Computed values

Task: estimate the r2SCAN+U result for a neutral O monovacancy in potassium lithium manganese oxide K2Li3MnO4 (#142).
Answer: M_tot(with vacancy) − M_tot(pristine) 0.00 Bohr magnetons

Q: What does r2SCAN+rVV10 give for a neutral Te monovacancy in HgSr2Na2Po2Te (#166)?
A: The M_tot(with vacancy) − M_tot(pristine) is 0.00 Bohr magnetons.

Task: estimate the r2SCAN result for a neutral N monovacancy in Li2B5C2N3 (#20).
Answer: M_tot(with vacancy) − M_tot(pristine) 1 Bohr magnetons

Q: What does r2SCAN give for a neutral Pd monovacancy in LuScPd2 intermetallic (#225)?
A: The M_tot(with vacancy) − M_tot(pristine) is 0.00 Bohr magnetons.

Task: estimate the r2SCAN result for a neutral Ce vacancy in K2CeO3 (C2/m).
Answer: M_tot(with vacancy) − M_tot(pristine) 0.00 Bohr magnetons

Task: estimate the r2SCAN result for a neutral O monovacancy in NiAs2O6 (#162).
Answer: M_tot(with vacancy) − M_tot(pristine) 0.00 Bohr magnetons

Task: estimate the r2SCAN result for a neutral N vacancy in Al13TiO7N9 (Pm).
Answer: M_tot(with vacancy) − M_tot(pristine) 1 Bohr magnetons

Task: estimate the r2SCAN result for a neutral N vacancy in BeAl2SiN4 (Pc).
Answer: M_tot(with vacancy) − M_tot(pristine) 1 Bohr magnetons

Task: estimate the r2SCAN result for a neutral S vacancy in Ca10As2S7 (Cmc21).
Answer: M_tot(with vacancy) − M_tot(pristine) 0.00 Bohr magnetons

Task: estimate the r2SCAN+rVV10 result for a neutral Ag monovacancy in potassium silver selenide KAgSe (#129).
Answer: M_tot(with vacancy) − M_tot(pristine) 0.00 Bohr magnetons

Task: estimate the r2SCAN result for a neutral Zn monovacancy in Tc4Pd3Zn intermetallic (#187).
Answer: M_tot(with vacancy) − M_tot(pristine) 0.00 Bohr magnetons

Q: What does r2SCAN give for a neutral N monovacancy in TiHf29O32N18 (#8)?
A: The M_tot(with vacancy) − M_tot(pristine) is -1 Bohr magnetons.

Task: estimate the r2SCAN result for a neutral O monovacancy in orthorhombic TiCaO3 (#62).
Answer: M_tot(with vacancy) − M_tot(pristine) 0.00 Bohr magnetons

Q: What does r2SCAN+rVV10 give for a neutral Ge vacancy in Be2GeTe4 (I-4)?
A: The M_tot(with vacancy) − M_tot(pristine) is 0.00 Bohr magnetons.

Task: estimate the r2SCAN result for a neutral Cd monovacancy in In2CdMgAs2Te2 (#31).
Answer: M_tot(with vacancy) − M_tot(pristine) 0.00 Bohr magnetons

Q: What does r2SCAN give for a neutral La vacancy in La4CuAu2As8 (P2)?
A: The M_tot(with vacancy) − M_tot(pristine) is 0.00 Bohr magnetons.